Compound, Symmetry, Case, Functional, Remark, Result
isolated slab with 10 metal-atom layers built from bulk ferroelectric Pca21 ZrO2 in the (101) orientation, -, "polar axis [001], no adsorbates, faces labeled by the initial (as-cut) polarization direction", r²SCAN+rVV10, "not checked against measurements; the film left that phase as it relaxed, and what it became depends on the search", mean bond distance from O to its 2 nearest-neighbor cations at the surface the polarization points away from 2.01 Å; mean Bader charge on O atoms coordinated to 2 cations on the negatively poled surface -1.26 e; mean bond distance from O to its 3 nearest-neighbor cations at the surface the polarization points away from 2.12 Å; mean Bader charge on O atoms coordinated to 3 cations on the negatively poled surface -1.32 e
"Y-doped m-HfO2 (P21/c, 6.25% cation substitution, 1.56% of O sites vacant for charge compensation, dopants filling successive cation planes normal to the polar-phase c axis)", -, "Hf30Y2O63 supercell, zero stress", LDA, not checked against measurements, minimum pseudocubic lattice parameter 5.079 Å; intermediate pseudocubic lattice parameter 5.150 Å; pseudocubic long-axis length 5.238 Å
"a-InGaZnO4 (low density, 5.53 g/cc)", -, "O atom (of a hydroxyl; neighbours Ga at 2.12 Å (which has 5 O), In at 2.23 Å (6 O), In at 2.27 Å (5 O); H at 0.964 Å; 0.96 Å from the defect) at interstitial H (charge +1; as a hydroxyl; nearest metals In at 2.6 Å, Ga at 2.6 Å, In at 3.0 Å, Ga at 3.0 Å and Zn at 3.5 Å), broadened by 1 eV, energy scale aligned to the experimental peak of ZnO", r²SCAN with half a core hole, not checked against measurements; a learned potential made the glass; includes a lasting rearrangement of the glass, "O K-edge absorption intensity at the top of peak 1 of 3 (as a cross section) 1.29 Mb; σ_peak (O K-edge, 2nd of 3 peaks) 0.67 Mb; O K-edge XAS peak height (absolute cross section, 3rd of 3 peaks) 0.81 Mb"
gas-phase reaction Co(triaz)3 → Co(triaz)2 + triaz, -, "triaz: 1,3-diisopropyltriazenido", PBE0-D3(BJ), -, d_min(Co-N) to the leaving ligand in the reactant 1.908 Å; longest Co-N(leaving ligand) distance in the reactant geometry 1.938 Å; cumulative Wiberg-Mayer bond order of the leaving ligand to the remaining fragment 0.90; sum of Bader atomic charges over the leaving ligand in the reactant -0.45 e; De to unrelaxed fragments 324 kJ mol⁻¹
"Hf(NMe2)4 adsorbed on fluorinated β-Ga2O3(010), with 2.9 terminal F and 8.7 bridging F per nm²", -, "adsorbed without dissociation, 0.73/nm²", r²SCAN+rVV10, "the surface is metastable, as it has a lower form; a bond of the surface opens", shortest adsorbate–surface Hf–F distance 2.14 Å; shortest adsorbate–surface N–Ga distance 2.00 Å; maximum adsorption-induced Hf–N bond length change 0.213 Å; maximum adsorption-induced C–N bond length change 0.046 Å; maximum adsorption-induced C–H bond length change -0.013 Å
polar orthorhombic (Pca21) Hf0.5Zr0.5O2 with Sc on 6.25% of the cation sites and F on 3.12% of the anion sites, -, "stress-free, one quasi-random Hf15Zr15Sc2O62F2 cell, lowest unconstrained path found for polarization reversal in 32 formula units", r²SCAN+rVV10, -, volume per cation at the transition state 33.22 Å³; calculated E_gap (at the transition state) 4.60 eV
nickel monoaluminide, Pm-3m, "Li solute, chemical-potential range limited by precipitation of the pure elements or by vacancies forming spontaneously, without other compounds as competing phases", optB86b-vdW on r²SCAN geometries, the same calculation in r2SCAN missed its lab check; this route is in doubt, "equilibrium activation energy for diffusion by the Ni vacancy mechanism, relative to its most stable site (Ni-rich limit) 4.86 eV; equilibrium Ea for Al-vacancy-assisted diffusion from the ground-state site, Ni-rich 2.71 eV; equilibrium Ea for Ni-vacancy-assisted diffusion from the ground-state site, Al-rich 2.50 eV; equilibrium activation energy for diffusion by the Al vacancy mechanism, relative to its most stable site (Al-rich limit) 4.61 eV"
monoclinic hafnium oxide, P2_1/c, "vacancy–fluorine complex (VO–FO), O sites: CN = 3 to Hf, d_avg = 2.08 Å, and CN = 3 to Hf, d_avg = 2.08 Å, M = 0 μB (q = +3), 1 μB (q = +2)", HISS, "the pair isn't bound at some charges; such barriers missed their lab check, and real ones can be far lower", Marcus barrier for conduction-band electron capture by the +3 charge state 0.21 eV
amorphous phase of In-Ga-Zn-O with 2:1:2 cation stoichiometry, -, "O atom (bonded to 1 In, 1 Ga and 1 Zn; 2.18 Å from the defect) at interstitial H (charge +1; as a hydroxyl; nearest metals Ga at 2.3 Å, Zn at 2.4 Å, Ga at 2.5 Å, Ga at 2.9 Å and In at 3.3 Å)", r²SCAN, "not checked against measurements; a learned potential made the glass; includes a lasting rearrangement of the glass; without the cell's charged background, about 0.2 eV higher per unit of positive charge; with the core hole its sign may differ", "ΔEB(O 1s, initial state) with respect to the pristine-film O average -0.29 eV; initial-state oxygen 1s core-electron binding energy minus that of the same atom without the defect 0.04 eV"
hexagonal molybdenum ditelluride, -, hafnium at the molybdenum position (HfMo), r²SCAN+rVV10 with HSE06 band edges, such peaks were too low in GaN, emission peak energy for radiative hole capture in charge state -2 0.64 eV
hydrogenated amorphous silicon carbon nitride (SiCN:H) with 39 at.% H (model composition Si36N22C28H54), -, "reaction Si-CH3 + NH3 → Si-NH2 + CH4 of one molecule with one Si-CH3 bond, in the activated complex, from one site chosen for its low-lying saddle point, scissile bond 1.87 Å, target Si with a first shell of 2 N and 2 C, leaving C with 3 H and 1 Si at 109°, 110° and 114° to the scissile bond", r²SCAN+rVV10, the glass is a bond-switching model, imaginary frequency (rest of the glass fixed) 737 cm-1; r(Si_attacked–C_leaving) 2.54 Å; distance between the attacked Si and the N of the molecule 1.88 Å; distance between the N of the molecule and the transferred H 1.12 Å; distance d(C–H) between the leaving and transferred atoms 1.66 Å
aqueous cleavage of the Si-F bond of Si(SiH3)3-F (a cluster model of silicon after a halogen's etch) by water (helped by F⁻), -, "3 additional explicit H₂O, etchant at 1 mol L⁻¹, associative reaction path", r²SCAN-D4/SMD//B3LYP-D4, this method missed its lab check, "Gibbs energy change ΔG for forming the prereaction complex from the separated reactants at 25 °C 25.5 kJ mol⁻¹; free energy of TS1 with respect to the isolated reactants at 25 °C (Si–O formation with 2 H transfers) 43.5 kJ mol⁻¹; relative Gibbs energy of the intermediate adduct (25 °C, separated reactants taken as zero) 41.8 kJ mol⁻¹; free energy of the second transition state (Si–F bond breaking) relative to the isolated reactants at 25 °C 50.8 kJ mol⁻¹; Gibbs free energy of the product complex relative to the separated reactants at 25 °C 13.0 kJ mol⁻¹"
C54 TiSi2 (131) twin boundary with Cl substituting for Si, -, "1.37 solutes/nm², a < b < c setting", r²SCAN + Landauer transport, this method missed its lab check on pure metals' clean boundaries; may not be converged, change in specific resistance relative to the clean grain boundary 0.010 fΩ m²; resistance–area product (RA) 1.95 fΩ m²; average electron reflection coefficient 54.9 %; ballistic Landauer conductance per unit area 0.2816 ×10¹⁵ S/m²
"1H-WS2 monolayer, free-standing, with two side-by-side S vacancies in the upper S plane and one Ag atom", -, -, HSE06+rVV10 on r²SCAN+rVV10 geometries, not checked against measurements, "through-layer migration barrier for an atom landing on the upper face, relative to its landing site 6.16 eV; ΔE‡ for upward passage through the sheet, relative to the landing site on the lower face 4.69 eV"
reaction MoH2Cp2* → MoH2(Cp)* + (Cp)* on Mo(110) precovered with 4.6 H per nm², -, supercell area of 1.75 nm², RPBE//rev-vdW-DF2, -, Ea from the adsorbed reactant 0.18 eV; transition-state energy relative to the gas-phase reactant -2.08 eV
R-type BN homobilayer with Ab Bc stacking, -, "site order: bottom to top, uppercase = anion", HSE06 on r²SCAN+rVV10 geometries, not checked against measurements, site-averaged interlayer electrostatic potential difference φ_upper − φ_lower 106.5 mV
PH3 on the TiN(111) surface with a full monolayer of O substituting for the next N layer, -, "adsorbed without dissociation, 1.08/nm²", r²SCAN+rVV10, an idealized termination, "adsorption-induced deformation energy of the surface 0.00 eV; distortion energy of the adsorbate, E_dist,ads 0.00 eV; interaction energy of the deformed adsorbate and surface -0.19 eV; nonlocal correlation contribution to the adsorption energy (dispersion) -0.14 eV; change in zero-point vibrational energy on adsorption 0.03 eV; highest normal-mode wavenumber of the adsorbate in the harmonic approximation 2402 cm-1"
"bare (010) surface of NiSi (space group Pnma, b < a and b < c)", -, "C atom (bonded to H, 2 C and Mg; one of 5 alike) of intact adsorbed MgCp2, 0.89 nm⁻² coverage", r²SCAN ΔSCF on r²SCAN+rVV10 geometries, "its lab check passed, but had no case like this; the thin slab distorts; the surface is metastable, as it has a lower form; partly dissociated, with a bond stretched by over 18%; at best metastable, as a reacted form is lower; a charge-transfer final state, so the main line may lie higher", C 1s XPS peak position on a Fermi-referenced binding-energy scale calibrated with one measured line 284.36 eV
transition state of the gas-phase oxidative addition Ru(chd)(CO)2 + HCl → RuH(chd)Cl(CO)2, -, "singlet path, step 1 of 2; chd: 1,3-cyclohexadiene", ωB97X-D3(BJ), -, absolute value of the imaginary frequency 372 cm-1; Hirshfeld fragment charge (first reactant) -0.12 e
CH2CHC(CCH)CHC + O → CHCHC(CCH)CHC + OH reaction with all species adsorbed on Ru(10-15), -, -, r²SCAN+rVV10//rev-vdW-DF2, not checked against measurements, energy of reaction with all species adsorbed separately 0.36 eV
clean (110)-oriented GaAs surface, -, "O atom (in O2; bonded to O, and to As of the surface) of reacted O3 (split into O2 (on As and Ga) and O (on Ga)), 0.74 nm⁻² coverage", PBEsol ΔSCF on r²SCAN+rVV10 geometries, "its lab check passed, but had no case like this; other products may be lower; less sure, as electrons probably drifted into a level that the hole pulls down", oxygen 1s ionisation energy referred to the adsorbate-free surface's vacuum level after calibration against a single measured line 536.44 eV
anatase TiO2 with 1 Ca for Ti and 2 F for O in 16 formula units, -, "lowest arrangement found, stress-free, space group P-4m2, the ideal anatase cell's axes a ≤ b, single domain at 0 K and fixed strain", LDA, the same calculation in r2SCAN+rVV10 missed its lab check, effective dielectric constant along the b axis over a ±1 MV/cm field range 43.5; P(1 MV/cm) − P(0) along b 3.77 μC cm⁻²; charged energy density for a b-axis field of 1 MV/cm 1.89 J/cm³
neutral Ga–As bond hydrolysis in GaCl2(H2O)–AsH2 (GaAs cluster model) in water, -, "hydrolysis pathway, in pure water, 3 extra water molecules treated explicitly", r²SCAN-D4/SMD//B3LYP-D4, "this method missed its lab check; the change with temperature is unreliable; the metal has fewer neighbors than in many solids, so may react far more easily than its film; the metal may hold too few waters; ωB97M-V's barriers on metals are below measured ones", log10(k_Eyring/s⁻¹) per bond at 80 °C in pure water 4.8; log10(k_Eyring/s⁻¹) per bond at 160 °C in pure water 4.8
ruthenium aluminide, Pm-3m, "fluorine interstitial defect (F_{i}), lowest-energy site, F coordinated by 2 Al and 2 Ru", r²SCAN, "rough, from a coarse k-mesh", Ω_rel 15.2 Å³